Simulation summary

ScTiIr (P31m), Hf incorporated on the Ti sublattice (HfTi), 1/9 substitution / DFT-PBEsol / average DOS within approximately ±0.4 eV of the Fermi level 1.046 states/eV per atom
PtIn5 (I4/mcm), (100) face, slab thickness = 10.5 Å / DFT-HSE06 / average DOS within approximately ±0.2 eV of the Fermi level 0.393 states/eV per atom
CdHg2SeO6 (P-1) / DFT-PBEsol / ΔEf -0.7 eV atom⁻¹
Ga4Se3Te3 (Cm), neutral Se antisite on the Te site (SeTe) (site 2 of 3), 30-site supercell, all Δμ = 0 relative to the elemental phases / MS1 (remark: doubtful: it includes the strain energy of another functional's geometry) / formation energy E_f -0.4 eV
La4Y4Sc (I4/mmm) / DFT-r2SCAN / average volume per atom 34 Å^3/atom
Pt4Cu (I4/m) / MACE-MPA-0 (machine-learned potential) / c44 83.99 GPa / ν (Hill average) 0.372 / speed of sound (longitudinal, polycrystalline) 4.079 km s⁻¹ / S-wave velocity of the polycrystalline material 1.841 km s⁻¹ / Debye temperature ΘD from the average sound velocity 250.9 K
Sc4IrPt2Zn (R-3m), Mg substituting for Sc (8-fold site), 1 in 16 / DFT-PBEsol / average DOS within approximately ±0.4 eV of the Fermi level 0.522 states/eV per atom
M-yttrium niobate, Li incorporated on the Nb sublattice (LiNb), 1/8 substitution / DFT-PBEsol / total spin magnetic moment of the cell 0.000 Bohr magnetons / highest spin moment of any atom 0.669 Bohr magnetons